compound & symmetry & functional & enthalpy of formation [eV atom⁻¹] \\
\hline
Hf1 Si8 Ta1 Ti6 & No. 25 & SevenNet-l3i5 (machine-learned potential) & -0.49 \\